DFT results

r²SCAN+rVV10 predicts that a short-circuited W(110)/Hf0.5Zr0.5O2(001)/W(110) capacitor with a polar Pca2_1 film (thickness 8 cation layers, ordered alloy, bcc-W strained to the film's in-plane lattice, single domain, abrupt interfaces, cubic fluorite as the polarization reference, top interface enriched by 1/2 O per outermost cation, polarization pointing up) (remark: not checked against measurements) has an out-of-plane zero-field polarization of the structure at the film center, relative to cubic fluorite of 53.9 μC/cm², an electric displacement at the centre of the film of 53.6 μC/cm², a perpendicular strain ε⊥ at the centre of the film, measured from bulk with the same in-plane lattice of -0.1 % and a bulk value of the average out-of-plane cation–anion polar shift of 0.29 angstrom. PBE0-D3(BJ)//ωB97X-D3(BJ) gives the gas-phase dissociative ionization e⁻ + InMe2(CH2SiMe3) → InMe2⁺ + CH2SiMe3 + 2 e⁻ (remark: not checked against measurements) a reaction threshold energy from thermochemistry at 0 K of 8.47 eV. r²SCAN+rVV10//rev-vdW-DF2 gives the reaction Pt(CH3)2(cod)* → Pt(CH3)(cod)* + CH3* on Si-terminated PtSi(011) (axes b < a < c) (cod: 1,5-cyclooctadiene) (remark: the same calculation in rev-vdW-DF2 missed its lab check; it probably has a faster way to split; DFT didn't follow the whole path) an Ea from the adsorbed reactant of 0.42 eV and a transition-state energy relative to the gas-phase reactant of -2.07 eV. HSE06 on r²SCAN geometries predicts that an In atom (with a share of the trapped electrons; neighbours O at 2.12, 2.16, 2.19 and 2.48 Å; nearest metal Zn at 2.58 Å; 1.81 Å from the defect) at an O vacancy (charge 0; the missing O was bonded to 3 In and 1 Zn; nearest metals In at 1.8 Å, Zn at 1.8 Å, In at 2.2 Å, In at 2.9 Å and Zn at 3.7 Å) in amorphous oxide with a metal composition of In:Ga:Zn = 1:1:2 (remark: such values missed their lab check, which had only other elements; a learned potential made the glass) has a QCC C_Q for In-115 of -335 MHz and an asymmetry ηQ of the quadrupole coupling tensor of 0.09. r²SCAN+rVV10 gives monoclinic P21/c ZrO2 doped with 9.38% Ge on the cation sites (σ = 0, single SQS configuration, Zr29Ge3O64) an effective coordination number of germanium of 5.1, an average bond distance of Ge to its bonded neighbors of 1.889 angstrom, an effective coordination number of zirconium of 6.4, an average bond distance of Zr to its bonded neighbors of 2.127 angstrom, an effective coordination number of oxygen of 3.1 and an average bond distance of O to its bonded neighbors of 2.098 angstrom. HSE06 on r²SCAN geometries predicts that the (110) APB with an in-plane rigid-body translation in cubic SiC (silicon carbide) [F-43m] (sheared in-plane away from the ideal structure, repeat length 30 Å) (remark: not checked against measurements) has a theoretical band gap of the unfaulted crystal of 2.227 eV. r²SCAN+rVV10 predicts that an initially pristine α-quartz SiO2(0001) siloxane surface in which 7.0 oxygen atoms per nm² have each been exchanged for 2 F (1.44 nm^2 surface supercell) (remark: a rebuilt layer, which a real surface needn't reach; from a provisional projection) has an average ICOHP per intact Si–O backbond prior to modification, for raised surface Si coordinated to 3 added F of -9.26 eV and an ICOHP on the modified surface averaged over the intact backbonds to O neighbors of a raised surface Si bearing 3 added F of -9.34 eV. optB88-vdW//rev-vdW-DF2 gives the surface step MoO2Cl2* + SiH3* → MoO2Cl* + SiH3Cl* on the silicon-terminated (112) face of tetragonal MoSi2 (remark: this method puts whole depositions too far uphill; the surface itself rearranges) a surface reaction energy ΔE, each adsorbate in its own cell of 0.19 eV. r²SCAN+rVV10 predicts that Ta_W + H adatom pair in a suspended 2H-WS2 monolayer (remark: the same atoms are lower as another defect; not checked against measurements) has a binding energy Eb for neutral defects (positive if bound) of 1.57 eV. LAK gives a vacancy on an O site in a stack of m-ZrO2(010) with TiN(001) electrodes on both sides (site coordinated to 1 Ti and 2 Zr, 2.0 Å from the electrode's surface plane at interface 2, 9.2×10¹³ cm⁻²) (remark: one site in one model) a number of electrons donated to the metal gate by the defect, Bader partitioning of 0.53. RPBE//rev-vdW-DF2 gives the reaction TiBr* + H* → Ti* + HBr* on N/Ti-terminated TiN(100) (remark: freeing the products takes more than this barrier; no saddle, and the path may rise further; a reactant or product has no intact minimum) a peak energy of the proposed reaction pathway with respect to the separately adsorbed reactants of 2.15 eV. harmonic transition-state theory on optB88-vdW//rev-vdW-DF2 predicts that the formation of Ta(CH3O)* and an adsorbed nitrogen atom from Ta(CH3O)N* on nitrogen-terminated ε-TaN(10-11) (remark: the same calculation in rev-vdW-DF2 missed its lab check on barriers; the saddle has no imaginary mode on a rigid slab) has a log₁₀ of the forward rate constant kf (s⁻¹) at 200 °C of -0.4, a log₁₀ of the forward rate constant kf (s⁻¹) at 300 °C of 1.9, a log₁₀ of the forward rate constant kf (s⁻¹) at 400 °C of 3.5 and a log10 kb (s⁻¹ per site, unit coverages) at 300 °C of 9.2.